crystal; system; theory; remark; defect formation energy E^f for a mid-gap Fermi level [eV]; thermodynamically stable charge state at EF = E_VBM + Eg/2 [e]
InSb (indium(III) antimonide); La substituting for In (La_In), atoms exchanged with reservoirs of the pure elements; rev-vdW-DF2 with HSE06 band edges; "an unsure finite-size correction; not checked against measurements"; -0.70; 0.00
AlN (aluminum nitride); Ce substituting for Al (Ce_Al), atoms exchanged with reservoirs of the pure elements; r2SCAN with HSE06 band edges; "not converged with the cell's size; not checked against measurements"; 2.89; 1